Simulation summary

| compound | system | method | remark | result |
|---|---|---|---|---|
| amorphous indium gallium zinc oxide with an atomic ratio of In:Ga:Zn = 3:2:1 | Ga atom (bonded to 4 O at 1.82 to 1.92 Å), pristine, quenched model 7 | r²SCAN | such values missed their lab check; a learned potential made the glass | quadrupole coupling C_Q of ⁷¹Ga 20.2 MHz; field-gradient asymmetry η 0.26 |
| amorphous oxide of In and Ga in the atomic ratio 1:2 | Ga atom (bonded to 5 O at 1.88 to 2.16 Å), pristine, quenched model 5 | HSE06 on r²SCAN geometries | such values missed their lab check; a learned potential made the glass | quadrupole coupling C_Q of ⁷¹Ga 22.8 MHz |